We ran AM05 on orthorhombic inverse perovskite Sr₃SiO (001) (10.6-Å-thick slab) (remark: doubtful: it includes the strain energy of another functional's geometry) and found that its surface formation energy is 0.75 J m⁻².
When neutral boron in an interstitial position (Bᵢ) in tetragonal Zr₂PbO₂ (space group No. 139) (25-site supercell) is calculated with r2SCAN+rVV10, the DOS near E_F (about ±0.4 eV) is 0.288 states/eV per atom.
We ran r2SCAN on a neutral gallium-site vacancy (VGa) (site 1 of 3) in tetragonal Sr₂Pt₃Ga₄Sn (space group No. 115) (supercell size: 30 atoms, reference: pure elements) and found that its formation energy is 1.75 eV.
We ran CHGNet 0.3.0 (machine-learned potential) on rhombohedral SrMo₆PS₇ (space group No. 148) (pair in the far arrangement) (remark: doubtful: the cell, or its vacuum, may be too small for this result) and found that its E_int of the pair (< 0 for attraction) is -0.002 eV.